Calculated properties

| Formula | Space group | Case | Theory | Remark | Result |
|---|---|---|---|---|---|
| monoclinic ordered Cd0.5Mg0.5Cl2 | #12 | - | PBE+D3(BJ) | - | direction-averaged hole mass mh (harmonic mean) 1.507 mₑ; G_VRH 10.88 GPa; VRH-averaged elastic modulus E 27.81 GPa |
| tetragonal B2PN | #115 | - | PBE+D3 | - | direction-averaged hole mass mh (harmonic mean) 0.281 mₑ |
| orthorhombic ordered Sn0.5Si0.5O2 | #51 | with the lattice vectors of GeSiO4 | r²SCAN | doubtful | direction-averaged hole mass mh (harmonic mean) 1.218 mₑ |
| monoclinic ordered AlAs0.75Sb0.25 | #8 | (010) biaxial strain, ε = +4.5% | DFT-LDA | - | direction-averaged hole mass mh (harmonic mean) 0.179 mₑ; strain energy Es 41.36 meV per atom; avg. in-plane stress (+ = tension) 5.882 GPa |
| SnS2 | Fd-3m | +2.25% biaxial strain in the (001) plane | GGA-PBE | doubtful | direction-averaged hole mass mh (harmonic mean) 1.029 mₑ |
| Ge3SiO8 | P2/m | -1% biaxial strain in the (100) plane | GGA-PBE | - | direction-averaged hole mass mh (harmonic mean) 1.382 mₑ; strain energy Es 2.519 meV per atom; avg. in-plane stress (+ = tension) -4.141 GPa |
| monoclinic Mg5Zn2O7 | #12 | (100) biaxial strain, ε = -1.5% | GGA-PBE | doubtful | direction-averaged hole mass mh (harmonic mean) 1.090 mₑ |
| orthorhombic PAsO4 | #62 | (001) biaxial strain, ε = -0.8% | r²SCAN+rVV10 | - | direction-averaged hole mass mh (harmonic mean) 3.202 mₑ; strain energy Es 0.600 meV per atom; avg. in-plane stress (+ = tension) -0.974 GPa |
| tetragonal Ba2ZrPbO6 | #123 | - | r²SCAN | doubtful | direction-averaged hole mass mh (harmonic mean) 0.588 mₑ |
| YSc6InN8 | Cmmm | +3% biaxial strain in the (001) plane | vdW-DF-cx | - | direction-averaged hole mass mh (harmonic mean) 0.368 mₑ; strain energy Es 27.83 meV per atom; avg. in-plane stress (+ = tension) 11.87 GPa |
| rhombohedral AgLiTaNbO6 | #146 | - | GGA-PBE | doubtful | direction-averaged hole mass mh (harmonic mean) 2.131 mₑ |
| rhombohedral AlGaZnO4 | #160 | under uniaxial strain of +3% in the [11-20] direction, other dimensions fixed | GGA-PBE | doubtful | direction-averaged hole mass mh (harmonic mean) 1.202 mₑ |
| hexagonal MoWSe2Te2 | #187 | - | DFT-LDA | - | direction-averaged hole mass mh (harmonic mean) 0.634 mₑ |
| monoclinic gallium(III) sulfide | #9 | - | GGA-PBEsol | doubtful | direction-averaged hole mass mh (harmonic mean) 0.686 mₑ |
| tetragonal Pb2ZrSnO6 | #107 | - | GGA-PBEsol | - | direction-averaged hole mass mh (harmonic mean) 0.658 mₑ |
| SnPtS2Se2 | - | two-dimensional (2D) nanosheet, in-plane εxx = εyy = +0.8% | GGA-PBE | - | direction-averaged hole mass mh (harmonic mean) 0.410 mₑ; strain energy Es 1.253 meV per atom; average in-plane stress (tensile positive) 0.715 N/m |